HSE06 on r2SCAN geometries run on reduced-density amorphous InGaZnO4 (ρ = 5.24 g cm⁻³), Zn atom (neighbours O at 1.87, 1.90 and 1.92 Å; nearest metal Ga at 3.15 Å; 2.96 Å from the defect) at an O vacancy (charge +2; the missing O was bonded to 1 In and 2 Zn; nearest metals Zn at 2.2 Å, In at 2.4 Å, Zn at 3.0 Å, Ga at 3.1 Å and Ga at 3.2 Å) (remark: such values missed their lab check; a learned potential made the glass) finished: C_Q(⁶⁷Zn) = 53.5 MHz, EFG asymmetry parameter η = 0.17
r2SCAN-D4//ωB97X-D3(BJ) run on gas-phase Al(C2H5)3···SiH2Cl2 adduct formed prior to ligand exchange to Al(C2H5)2Cl and SiH2ClCH2CH3, singlet state (remark: not checked against measurements) finished: enthalpy at 298 K with respect to the infinitely separated reactants = -24.5 kJ mol⁻¹
PBE0-D3(BJ)//ωB97X-D3(BJ) run on gas-phase NbCl5···SiH(CH3)3 adduct formed prior to ligand exchange to NbHCl4 and SiCl(CH3)3, singlet state (remark: not checked against measurements) finished: enthalpy at 298 K with respect to the infinitely separated reactants = -46.4 kJ mol⁻¹
detailed balance with unit sticking on rev-vdW-DF2 run on cyclic adsorbate cyclo[CH2CH2CH2CH2CH2CH2] on a Rh(111) slab (remark: this method missed its lab check on binding energies) finished: log₁₀ of the desorption rate coefficient in s⁻¹ at 200 °C = 7.5, log₁₀ of the desorption rate coefficient in s⁻¹ at 300 °C = 8.8, log₁₀ of the desorption rate coefficient in s⁻¹ at 400 °C = 9.8
ωB97M-V//ωB97X-D3(BJ) run on gaseous Nb(OH)2, name: dihydroxoniobium finished: Nb 5s character of the orbital vacated on vertical ionization = 56 %, Nb 4d character of the orbital vacated on vertical ionization = 38 %, rms radius of the orbital vacated by ionization without geometry relaxation = 1.8 Å
CCSD(T)//ωB97X-D3(BJ) run on gas-phase DEA channel MgH(OH) + e⁻ → MgH⁻ + OH (remark: not checked against measurements) finished: reaction threshold energy from thermochemistry at 0 K = 3.96 eV
PBEsol at r2SCAN's lattice run on 4H-SiC in P63mc, interstitial Si, 4H polytype, charge +4, C3v symmetry finished: mean Si–C distance (defect Si to 4 C neighbours) = 1.830 Å
HSE06 hybrid DFT run on zinc-blende SiGe, germanium vacancy defect, an ordered alloy, charge -1, spin 1/2, about Cs symmetry, nucleus: Si with 3 Ge at 2.42 to 2.46 Å, with the most spin (remark: a lower, rearranged state exists; the state is in doubt; the ground state is unsure; the isotropic part lacks core polarization) finished: ²⁹Si isotropic hyperfine coupling constant = -389 MHz, anisotropic ²⁹Si hyperfine constant b (A∥ = a + 2b) = -26.2 MHz
rev-vdW-DF2 run on the reaction MoO2* → MoO* + O* on Mo/N-terminated β-Mo2N(001) (remark: this method puts whole depositions too far uphill) finished: reaction energy with each species adsorbed separately = 1.50 eV
PBE0-D3(BJ) run on gaseous [Ag(NEtMe)]2 finished: total dipole moment = 0.00 D, HOMO energy, E_HOMO = -5.35 eV, calculated E_LUMO − E_HOMO = 3.74 eV, zero-point vibrational energy (ZPVE) = 574.5 kJ mol⁻¹, standard entropy S° at 298 K = 513 J/(mol K), wavenumber of the strongest IR-active mode in the harmonic approximation = 2944 cm⁻¹
rev-vdW-DF2//r2SCAN+rVV10 run on mono-Cl-terminated Si(100)-(2×1) (one Cl bonded to each dimer atom), etch step (*Si)SiCl3 + *Si-Cl → *Si-*Si + SiCl4(g), where the two that stay were already bonded before the step (SiCl4 leaving, with a neighbour's Cl; once the site has reacted with 2 HCl), simulation cell with a 1.18 nm² cross-section parallel to the surface (remark: r2SCAN+rVV10 missed its lab check on barriers; includes the strain of a crowded layer) finished: activation energy = 1.31 eV, reverse barrier from the adsorbed products = 0.67 eV
r2SCAN meta-GGA run on threefold-coordinated Si atom with one dangling bond and three N neighbours, near the interface between Si3N4 and the polar faces of GaN, 5.1 Å into the amorphous Si3N4 from interface 2, the N face, (000-1), of GaN against Si3N4, total charge 0, reaction: Si-H + HF → Si-F + H2 (remark: one path at one site in one model; not checked against measurements) finished: ΔE_IS relative to a lone neutral passivated DB and HF gas = 0.02 eV, saddle-point energy measured from the neutral passivated site and a gas-phase HF molecule at infinite separation = 1.71 eV, final-state energy E_FS measured from the neutral passivated site and gas-phase HF at infinite separation = 1.02 eV, ΔE of reaction, isolated reactants to isolated products = -1.32 eV
RPBE on rescaled rev-vdW-DF2 geometries run on Si-terminated NbSi2(10-12) slab with C substituted at one Si site 4.1 Å below the surface (remark: the same calculation in rev-vdW-DF2 missed its lab check on pure metals) finished: substitutional defect formation energy (μ_C from gaseous CH4 minus 2 H2, μ_Si from bulk solid Si) = 4.63 eV
DFT (PBEsol) run on antipolar orthorhombic ZrO2 (Pbca) with 3.12 cat.% La, 3.12 cat.% Gd and charge-compensating oxygen vacancies (1.56% of O sites), no applied stress, one SQS realization with cell contents Zr30LaGdO63 (remark: not checked against measurements) finished: ΔE vs. Pca2_1 = -9.4 meV per formula unit
r2SCAN meta-GGA run on amorphous Al2O3 between TiN(001) electrodes, Al atom (bonded to 6 O at 1.84 to 2.18 Å; 4.1 Å into the amorphous Al2O3 from the electrode's outer plane) in a stack (remark: one small model of the interface; the stack has a lower, rebuilt form) finished: net atomic charge of Al from Bader analysis of the ground state = 2.60 e, electron gain on the core-hole atom in bands within about 1 eV of the Fermi level = 0.05
HSE06 ΔSCF on r2SCAN geometries run on amorphous multicomponent oxide with In, Ga and Zn cations in a mole ratio of 4:1:1, O atom (of a hydroxyl; neighbours Ga at 1.90 Å (which has 4 O), Zn at 2.10 Å (5 O); H at 0.977 Å; 0.98 Å from the defect) at interstitial H (charge -1; as a hydroxyl; nearest metals Ga at 2.3 Å, In at 2.4 Å, In at 2.6 Å, Zn at 2.7 Å and In at 2.7 Å) (remark: a learned potential made the glass; metals trap two of the electrons, and in HSE06 such forms are almost never as stable as charge +1; without the cell's charged background, about 0.2 eV higher per unit of positive charge) finished: core-electron binding energy shift ΔCEBE of O 1s from the O mean in the defect-free film = 1.35 eV